Calculated properties

At the scalar-relativistic ωB97M-V level, the Zn + Xe system (two neutral atoms in free space) (lowest electronic state found, relative to the separated-atom limit) (remark: not checked against measurements) shows a V(r = 3.5 Å) of 0.046 eV and a V(r = 3.75 Å) of 0.005 eV. According to DFT-r2SCAN, V_{Al} in Al (Fm-3m, no. 225) (larger supercell with 256 lattice sites) (remark: this method missed its lab check on diffusion in compounds, but not in pure metals) has an Em of 0.78 eV.